Compound, System, Theory, Remark, Result
"hydrolytic cleavage of the Si-C linkage of SiF₃-CH₂OH by H₃O⁺(aq) (cluster model, low-k film as deposited or plasma-treated)", "extra explicit waters: 3, etchant: 1 M, mechanism: associative", ωB97M-V/SMD//B3LYP-D4, "this method missed its lab check; probably too high, as the hydronium must stay beside the bond", "Gibbs energy of the reactant complex relative to the separated reactants (25 °C) 33.3 kJ/mol; Gibbs energy of the first transition state relative to the separated reactants (Si-O forms and 2 H transfers, 25 °C) 65.6 kJ/mol; Gibbs energy of the intermediate relative to the separated reactants (adduct, 25 °C) 43.9 kJ/mol; Gibbs energy of the second transition state relative to the separated reactants (Si-O forms, Si-C breaks and H transfer, 25 °C) 168.8 kJ/mol; Gibbs energy of the product complex relative to the separated reactants (25 °C) -67.4 kJ/mol"
the aqueous cleavage of the Ti-O bond of Ti(OH)3-OTi(OH)3 (a cluster model of TiO2) by water, "6 further explicit waters, in pure water, hydrolysis", ωB97M-V/SMD//B3LYP-D4, "this method missed its lab check; includes the metal's uptake of water; the metal may hold too few waters; forms with a further bridge, which can be much lower, were left out", "Gibbs energy of the reactant complex relative to the separated reactants (25 °C) -7.9 kJ/mol; Gibbs energy of the transition state relative to the separated reactants (Ti-O breaks, 25 °C) 25.5 kJ/mol; Gibbs energy of the product complex relative to the separated reactants (25 °C) 25.0 kJ/mol"
"reaction in which HF, acting with the H₃O⁺ cation, splits the Ti–O bond of Ti(OSiH₃)₂(OH)–OSiH₃ (a cluster model of titanium silicate) in water", "1 M pre-complexed etchant, +3 explicit H2O, new metal-ligand bond forms first", ωB97M-V/SMD//B3LYP-D4, "this method missed its lab check; includes the metal's uptake of water; the metal may hold too few waters; forms with a further bridge, which can be much lower, were left out", "Gibbs energy of the reactant complex relative to the separated reactants (25 °C) -14.5 kJ/mol; Gibbs energy of the first transition state relative to the separated reactants (Ti-F forms and H transfer, 25 °C) 6.5 kJ/mol; Gibbs energy of the first intermediate relative to the separated reactants (with the bond whole and a new group other than water on the metal, 25 °C) -24.3 kJ/mol; Gibbs energy of the second intermediate relative to the separated reactants (with the bond whole and a new group other than water on the metal, 25 °C) -35.4 kJ/mol; Gibbs energy of the third transition state relative to the separated reactants (Ti-O breaks, 25 °C) 2.1 kJ/mol; Gibbs energy of the product complex relative to the separated reactants (25 °C) -37.0 kJ/mol"
aqueous-phase OH⁻ attack cleaving the Ti–N linkage of the TiF₃-NHTi(OH)₃ cluster representing an oxidized titanium nitride surface, "hydrolysis reaction, 3 additional explicit waters, etchant concentration 1 mol/L", ωB97M-V/C-PCM//B3LYP-D4, "this method missed its lab check; includes the metal's uptake of water; the metal may hold too few waters; forms with a further bridge, which can be much lower, were left out", Gibbs energy of the reactant complex relative to the separated reactants (25 °C) -157.3 kJ/mol; Gibbs energy of the product complex relative to the separated reactants (25 °C) -206.5 kJ/mol